According to r²SCAN, TlSeO3 (space group P21/c) has a formation energy of -0.9 eV per atom.